First-principles data

compound, case, functional, remark, result
aqueous-phase Ga–O bond breaking by the HF2⁻ anion in gallium silicate modeled by the Ga(OH)2(H2O)-OSi(OH)3 cluster, "3 further explicit waters, etchant at 1 mol/L, a path on which the metal first binds the new group", ωB97M-V/SMD//B3LYP-D4, "this method missed its lab check; includes the metal's uptake of water; the metal may hold too few waters; forms with a further bridge, which can be much lower, were left out", "Gibbs free energy of the reactant complex relative to the separated reactants at 25 °C -13.7 kJ/mol; ΔG at 25 °C from the separated reactants to the first transition state (Ga–F bond formation with hydrogen transfer) 7.9 kJ/mol; G_rel of the 1st intermediate (intact bond, new metal-bound group other than H2O, T = 25 °C, referenced to separated reactants) -35.8 kJ/mol; G_rel(TS2) at 25 °C (Ga–F bond making, isolated reactants = 0) -1.8 kJ/mol; ΔG(IM2) relative to isolated reactants (bond unbroken, new metal-bound group other than H₂O, T = 25 °C) -46.5 kJ/mol; TS3 free energy referenced to the free reactants (H transfer, 25 °C) -10.1 kJ/mol"
oxidation of the Si–H bond in the silicon cluster model SiH2(SiH3)–H by aqueous H2O2, "3 further explicit waters, etchant at 1 mol/L, one-step oxidation", ωB97M-V/SMD//B3LYP-D4, this method missed its lab check, "Gibbs free energy of the reactant complex relative to the separated reactants at 25 °C 29.7 kJ/mol; ΔG_TS vs. isolated reactants (Si–O + H–O formation, Si–H + O–O scission, T = 25 °C) 145.2 kJ/mol; ΔG_PC relative to isolated reactants (T = 25 °C) -389.3 kJ/mol"